First-principles data

Formula  Symmetry  System  Method  Remark  Result
ordered Cd0.5Zn0.5S0.5Se0.5  #186  -  BEEF-vdW  -  energy of formation -0.71 eV per atom
AlCdCuSe3  #8  -  DFT-PBEsol  -  energy of formation -0.56 eV per atom
ordered InTe0.5Se0.25S0.25  #160  -  PET-OMat-S+D3(BJ) (machine-learned potential)  without LO-TO splitting  top optical phonon 228 cm⁻¹
LiPd8  #139  fixed Pd8Cu cell  DFT (r2SCAN)  -  mean distance to the nearest neighbour 2.706 Å; mean distance from the Li site to its 12 nearest neighbours 2.716 Å
Br2CoCuI2  #1  -  SCAN+rVV10  -  density of states within about 0.4 eV of the Fermi level 0.857 states/eV per atom; spin polarisation near the Fermi level -16.15 %; largest spin moment on one atom 2.522 μB
Zr3TiSe8  Cmmm  -  DFT (LDA)  doubtful: it includes the strain energy of another functional's geometry  energy of formation -1.14 eV per atom
PbSe8Zr5  #12  -  r2SCAN+rVV10  -  volume 23.6 Å³ per atom
La2LiNbO6  #14  (001) plane strained biaxially by +2.4%, remaining dimensions unchanged  hybrid DFT (HSE06)  -  mean distance to the nearest neighbour 2.091 Å; shortest distance from La to its first shell of neighbours 2.409 Å; longest distance from La to its first shell of neighbours 2.829 Å